Relaxed structures from a DFT study of O2 adsorbed on Ir(211) precovered with 1.8 CH2CHCH2 per nm²

They can include metastable forms and reference structures, such as a clean host or a free molecule. Learned potentials proposed many of the starting structures, and made any amorphous part.

A slab (C6H10Ir72O2), relaxed in rev-vdW-DF2 with the first 36 atoms held:
90
Lattice="10.5678 0 0 -2.1136 10.3543 0 0 0 25" pbc="T T F"
Ir 9.511 0.863 6
Ir 7.397 2.589 6
Ir 5.284 4.314 6
Ir 3.17 6.04 6
Ir 1.057 7.766 6
Ir -1.057 9.492 6
Ir 3.523 0 6.788
Ir 1.409 1.726 6.788
Ir -0.705 3.451 6.788
Ir 7.75 5.177 6.788
Ir 5.636 6.903 6.788
Ir 3.523 8.629 6.788
Ir 5.988 0.863 7.575
Ir 3.875 2.589 7.575
Ir 1.761 4.314 7.575
Ir -0.352 6.04 7.575
Ir 8.102 7.766 7.575
Ir 5.988 9.492 7.575
Ir 0 0 8.363
Ir 8.454 1.726 8.363
Ir 6.341 3.451 8.363
Ir 4.227 5.177 8.363
Ir 2.114 6.903 8.363
Ir 0 8.629 8.363
Ir 2.466 0.863 9.151
Ir 0.352 2.589 9.151
Ir 8.806 4.314 9.151
Ir 6.693 6.04 9.151
Ir 4.579 7.766 9.151
Ir 2.466 9.492 9.151
Ir 7.045 0 9.938
Ir 4.932 1.726 9.938
Ir 2.818 3.451 9.938
Ir 0.705 5.177 9.938
Ir -1.409 6.903 9.938
Ir 7.045 8.629 9.938
Ir 9.494 0.839 10.716
Ir 7.386 2.574 10.707
Ir 5.265 4.292 10.722
Ir 3.155 6.015 10.716
Ir 1.04 7.742 10.712
Ir -1.075 9.47 10.718
Ir 1.401 1.704 11.46
Ir 9.85 3.431 11.462
Ir 7.732 5.154 11.466
Ir 5.623 6.888 11.458
Ir 3.509 8.61 11.456
Ir 1.395 10.337 11.46
Ir 6.002 0.884 12.24
Ir 3.879 2.596 12.321
Ir 1.779 4.317 12.271
Ir -0.344 6.07 12.3
Ir 8.104 7.782 12.281
Ir 5.998 9.503 12.313
Ir 0.007 0.01 13.12
Ir 8.46 1.734 13.121
Ir 6.346 3.449 13.124
Ir 4.234 5.188 13.123
Ir 2.13 6.914 13.125
Ir 0.01 8.638 13.123
Ir 2.459 0.843 13.777
Ir 0.349 2.565 13.775
Ir 8.81 4.303 13.78
Ir 6.673 6.02 13.771
Ir 4.579 7.755 13.776
Ir 2.453 9.469 13.765
Ir 0.661 5.088 14.538
Ir 9.106 6.822 14.55
Ir 4.9 1.638 14.567
Ir 2.792 3.414 14.584
Ir 6.986 8.59 14.573
Ir 4.874 10.306 14.568
O 6.811 0.721 16.341
O 5.686 1.621 16.341
C 2.706 4.666 16.442
H 3.632 5.249 16.401
H 8.298 10.112 16.382
C 1.445 5.422 16.459
C -1.146 7.568 16.489
H -0.414 8.387 16.463
C 7.553 9.314 16.485
H 1.575 6.503 16.604
C 8.031 7.968 16.627
C 2.791 3.274 16.737
H 1.895 2.751 17.088
H 3.736 2.873 17.111
H 0.684 5.002 17.137
H -0.838 6.736 17.131
H 7.349 7.23 17.057
H 6.662 9.598 17.052

A slab (C6H10Ir72O2), relaxed in rev-vdW-DF2 with the first 36 atoms held:
90
Lattice="10.5678 0 0 -2.1136 10.3543 0 0 0 25" pbc="T T F"
Ir 9.511 0.863 6
Ir 7.397 2.589 6
Ir 5.284 4.314 6
Ir 3.17 6.04 6
Ir 1.057 7.766 6
Ir -1.057 9.492 6
Ir 3.523 0 6.788
Ir 1.409 1.726 6.788
Ir -0.705 3.451 6.788
Ir 7.75 5.177 6.788
Ir 5.636 6.903 6.788
Ir 3.523 8.629 6.788
Ir 5.988 0.863 7.575
Ir 3.875 2.589 7.575
Ir 1.761 4.314 7.575
Ir -0.352 6.04 7.575
Ir 8.102 7.766 7.575
Ir 5.988 9.492 7.575
Ir 0 0 8.363
Ir 8.454 1.726 8.363
Ir 6.341 3.451 8.363
Ir 4.227 5.177 8.363
Ir 2.114 6.903 8.363
Ir 0 8.629 8.363
Ir 2.466 0.863 9.151
Ir 0.352 2.589 9.151
Ir 8.806 4.314 9.151
Ir 6.693 6.04 9.151
Ir 4.579 7.766 9.151
Ir 2.466 9.492 9.151
Ir 7.045 0 9.938
Ir 4.932 1.726 9.938
Ir 2.818 3.451 9.938
Ir 0.705 5.177 9.938
Ir -1.409 6.903 9.938
Ir 7.045 8.629 9.938
Ir 9.492 0.841 10.722
Ir 7.382 2.564 10.717
Ir 5.267 4.291 10.712
Ir 3.152 6.019 10.718
Ir 1.04 7.742 10.716
Ir -1.069 9.476 10.707
Ir 1.392 1.703 11.466
Ir 9.85 3.437 11.458
Ir 7.736 5.158 11.456
Ir 5.622 6.886 11.46
Ir 3.515 8.607 11.46
Ir 1.396 10.334 11.462
Ir 8.116 7.787 12.24
Ir 6.006 0.866 12.272
Ir 3.882 2.618 12.3
Ir 1.763 4.331 12.281
Ir -0.343 6.052 12.313
Ir 5.993 9.499 12.321
Ir 8.462 1.737 13.123
Ir 6.357 3.462 13.125
Ir 4.238 5.187 13.123
Ir 2.12 6.913 13.12
Ir 0.006 8.637 13.12
Ir -2.109 10.352 13.124
Ir 2.469 0.851 13.78
Ir 0.332 2.568 13.771
Ir 8.806 4.303 13.776
Ir 6.68 6.017 13.765
Ir 4.572 7.746 13.777
Ir 2.463 9.468 13.774
Ir 4.887 1.637 14.537
Ir 2.765 3.371 14.55
Ir 0.645 5.138 14.573
Ir 9.101 6.854 14.568
Ir 7.014 8.54 14.568
Ir 4.904 10.316 14.583
O 8.926 7.624 16.341
O 7.799 8.525 16.341
C 6.929 1.217 16.441
H 7.856 1.8 16.397
H 1.964 6.661 16.377
C 5.669 1.973 16.458
C 3.076 4.112 16.492
H 3.812 4.927 16.47
C 1.215 5.867 16.482
H 5.797 3.054 16.605
C 1.686 4.519 16.627
C 4.902 10.179 16.737
H 0.325 6.157 17.048
H 4.907 1.552 17.136
H 3.376 3.277 17.134
H 1 3.784 17.057
H 4.006 9.657 17.088
H 5.846 9.778 17.111

A slab (C6H10Ir72O2), relaxed in rev-vdW-DF2 with the first 36 atoms held:
90
Lattice="10.5678 0 0 -2.1136 10.3543 0 0 0 25" pbc="T T F"
Ir 9.511 0.863 6
Ir 7.397 2.589 6
Ir 5.284 4.314 6
Ir 3.17 6.04 6
Ir 1.057 7.766 6
Ir -1.057 9.492 6
Ir 3.523 0 6.788
Ir 1.409 1.726 6.788
Ir -0.705 3.451 6.788
Ir 7.75 5.177 6.788
Ir 5.636 6.903 6.788
Ir 3.523 8.629 6.788
Ir 5.988 0.863 7.575
Ir 3.875 2.589 7.575
Ir 1.761 4.314 7.575
Ir -0.352 6.04 7.575
Ir 8.102 7.766 7.575
Ir 5.988 9.492 7.575
Ir 0 0 8.363
Ir 8.454 1.726 8.363
Ir 6.341 3.451 8.363
Ir 4.227 5.177 8.363
Ir 2.114 6.903 8.363
Ir 0 8.629 8.363
Ir 2.466 0.863 9.151
Ir 0.352 2.589 9.151
Ir 8.806 4.314 9.151
Ir 6.693 6.04 9.151
Ir 4.579 7.766 9.151
Ir 2.466 9.492 9.151
Ir 7.045 0 9.938
Ir 4.932 1.726 9.938
Ir 2.818 3.451 9.938
Ir 0.705 5.177 9.938
Ir -1.409 6.903 9.938
Ir 7.045 8.629 9.938
Ir 9.491 0.841 10.722
Ir 7.382 2.564 10.717
Ir 5.267 4.294 10.709
Ir 3.15 6.02 10.717
Ir 1.04 7.742 10.722
Ir -1.069 9.477 10.71
Ir 1.392 1.705 11.465
Ir 9.847 3.44 11.46
Ir 7.737 5.158 11.459
Ir 5.62 6.886 11.459
Ir 3.515 8.61 11.459
Ir 1.392 10.334 11.465
Ir 8.119 7.787 12.245
Ir 6.002 0.866 12.273
Ir 3.895 2.612 12.282
Ir 1.762 4.328 12.273
Ir -0.344 6.046 12.322
Ir 5.993 9.5 12.322
Ir 0.006 0.006 13.125
Ir 8.461 1.737 13.126
Ir 6.347 3.46 13.121
Ir 4.235 5.184 13.121
Ir 2.123 6.912 13.126
Ir 0.005 8.635 13.125
Ir 2.471 0.869 13.782
Ir 0.328 2.58 13.777
Ir 8.789 4.3 13.776
Ir 6.676 6.018 13.763
Ir 4.569 7.745 13.775
Ir 2.463 9.466 13.776
Ir 4.879 1.638 14.539
Ir 2.744 3.381 14.539
Ir 0.671 5.141 14.585
Ir 9.084 6.852 14.569
Ir 7.011 8.545 14.569
Ir 4.903 10.314 14.585
O 8.908 7.612 16.346
O 7.791 8.524 16.346
C 6.891 1.233 16.446
H 7.811 1.826 16.394
C 1.951 5.268 16.445
H 2.354 6.284 16.389
C 5.626 1.98 16.47
C 2.929 4.172 16.473
H 5.752 3.06 16.619
H 3.964 4.504 16.624
C 0.565 5.106 16.739
C 4.885 10.196 16.738
H 4.861 1.558 17.142
H 2.661 3.338 17.143
H 0.211 4.133 17.094
H 0.006 5.965 17.113
H 3.997 9.661 17.09
H 5.835 9.812 17.114

A slab (C6H10Ir72O2), relaxed in rev-vdW-DF2 with the first 36 atoms held:
90
Lattice="10.5678 0 0 -2.1136 10.3543 0 0 0 25" pbc="T T F"
Ir 9.511 0.863 6
Ir 7.397 2.589 6
Ir 5.284 4.314 6
Ir 3.17 6.04 6
Ir 1.057 7.766 6
Ir -1.057 9.492 6
Ir 3.523 0 6.788
Ir 1.409 1.726 6.788
Ir -0.705 3.451 6.788
Ir 7.75 5.177 6.788
Ir 5.636 6.903 6.788
Ir 3.523 8.629 6.788
Ir 5.988 0.863 7.575
Ir 3.875 2.589 7.575
Ir 1.761 4.314 7.575
Ir -0.352 6.04 7.575
Ir 8.102 7.766 7.575
Ir 5.988 9.492 7.575
Ir 0 0 8.363
Ir 8.454 1.726 8.363
Ir 6.341 3.451 8.363
Ir 4.227 5.177 8.363
Ir 2.114 6.903 8.363
Ir 0 8.629 8.363
Ir 2.466 0.863 9.151
Ir 0.352 2.589 9.151
Ir 8.806 4.314 9.151
Ir 6.693 6.04 9.151
Ir 4.579 7.766 9.151
Ir 2.466 9.492 9.151
Ir 7.045 0 9.938
Ir 4.932 1.726 9.938
Ir 2.818 3.451 9.938
Ir 0.705 5.177 9.938
Ir -1.409 6.903 9.938
Ir 7.045 8.629 9.938
Ir 9.493 0.839 10.715
Ir 7.385 2.574 10.702
Ir 5.264 4.293 10.716
Ir 3.153 6.017 10.719
Ir 1.037 7.742 10.716
Ir -1.075 9.47 10.718
Ir 1.397 1.706 11.459
Ir 9.848 3.431 11.463
Ir 7.731 5.158 11.464
Ir 5.62 6.888 11.459
Ir 3.507 8.611 11.459
Ir 1.396 10.337 11.458
Ir 6.003 0.881 12.236
Ir 3.883 2.599 12.309
Ir 1.783 4.318 12.281
Ir -0.337 6.064 12.318
Ir 8.104 7.786 12.28
Ir 5.996 9.503 12.31
Ir 0.006 0.012 13.118
Ir 8.45 1.731 13.116
Ir 6.347 3.449 13.117
Ir 4.238 5.186 13.117
Ir 2.131 6.914 13.133
Ir 0.011 8.649 13.127
Ir 2.459 0.866 13.777
Ir 0.334 2.565 13.768
Ir 8.795 4.301 13.78
Ir 6.675 6.021 13.77
Ir 4.582 7.758 13.777
Ir 2.45 9.473 13.766
Ir 0.639 5.086 14.549
Ir 9.098 6.832 14.55
Ir 4.897 1.653 14.564
Ir 2.802 3.401 14.581
Ir 6.988 8.599 14.576
Ir 4.867 10.306 14.564
O 6.817 0.737 16.331
O 5.702 1.649 16.331
H 8.282 10.185 16.345
H 4.034 5.037 16.361
H -0.445 8.452 16.427
C 3.493 4.092 16.483
C 1.275 5.357 16.534
C -1.179 7.636 16.471
C 7.535 9.393 16.471
C 2.076 4.14 16.648
H 1.84 6.298 16.604
C 8 8.048 16.626
H 4.052 3.307 16.997
H 6.643 9.694 17.027
H 1.575 3.264 17.073
H -0.873 6.826 17.14
H 7.321 7.321 17.08
H 0.382 5.353 17.169

A slab (C6H10Ir72O2), relaxed in rev-vdW-DF2 with the first 36 atoms held:
90
Lattice="10.5678 0 0 -2.1136 10.3543 0 0 0 25" pbc="T T F"
Ir 9.511 0.863 6
Ir 7.397 2.589 6
Ir 5.284 4.314 6
Ir 3.17 6.04 6
Ir 1.057 7.766 6
Ir -1.057 9.492 6
Ir 3.523 0 6.788
Ir 1.409 1.726 6.788
Ir -0.705 3.451 6.788
Ir 7.75 5.177 6.788
Ir 5.636 6.903 6.788
Ir 3.523 8.629 6.788
Ir 5.988 0.863 7.575
Ir 3.875 2.589 7.575
Ir 1.761 4.314 7.575
Ir -0.352 6.04 7.575
Ir 8.102 7.766 7.575
Ir 5.988 9.492 7.575
Ir 0 0 8.363
Ir 8.454 1.726 8.363
Ir 6.341 3.451 8.363
Ir 4.227 5.177 8.363
Ir 2.114 6.903 8.363
Ir 0 8.629 8.363
Ir 2.466 0.863 9.151
Ir 0.352 2.589 9.151
Ir 8.806 4.314 9.151
Ir 6.693 6.04 9.151
Ir 4.579 7.766 9.151
Ir 2.466 9.492 9.151
Ir 7.045 0 9.938
Ir 4.932 1.726 9.938
Ir 2.818 3.451 9.938
Ir 0.705 5.177 9.938
Ir -1.409 6.903 9.938
Ir 7.045 8.629 9.938
Ir 9.491 0.841 10.722
Ir 7.382 2.564 10.717
Ir 5.267 4.294 10.709
Ir 3.15 6.02 10.717
Ir 1.04 7.742 10.722
Ir -1.069 9.477 10.711
Ir 1.392 1.705 11.465
Ir 9.847 3.44 11.46
Ir 7.737 5.158 11.459
Ir 5.62 6.886 11.459
Ir 3.515 8.61 11.459
Ir 1.392 10.334 11.465
Ir 8.119 7.787 12.244
Ir 6.002 0.866 12.273
Ir 3.894 2.613 12.282
Ir 1.762 4.328 12.274
Ir -0.345 6.046 12.321
Ir 5.993 9.5 12.322
Ir 0.005 0.006 13.125
Ir 8.461 1.737 13.126
Ir 6.347 3.46 13.121
Ir 4.234 5.184 13.122
Ir 2.123 6.912 13.126
Ir 0.005 8.635 13.125
Ir 2.471 0.869 13.782
Ir 0.328 2.581 13.777
Ir 8.789 4.3 13.776
Ir 6.675 6.019 13.763
Ir 4.569 7.745 13.775
Ir 2.462 9.466 13.776
Ir 4.878 1.638 14.539
Ir 2.743 3.38 14.54
Ir 0.67 5.142 14.585
Ir 9.084 6.852 14.569
Ir 7.01 8.546 14.569
Ir 4.902 10.315 14.585
O 8.903 7.607 16.347
O 7.786 8.519 16.347
C 6.892 1.232 16.446
H 7.813 1.823 16.395
C 1.954 5.262 16.446
H 2.368 6.275 16.385
C 5.628 1.982 16.468
C 2.922 4.159 16.48
H 5.756 3.062 16.615
H 3.959 4.482 16.642
C 0.566 5.116 16.738
C 4.883 10.195 16.739
H 4.863 1.563 17.141
H 2.642 3.325 17.144
H 0.201 4.149 17.098
H 0.016 5.983 17.11
H 3.994 9.661 17.089
H 5.832 9.809 17.116
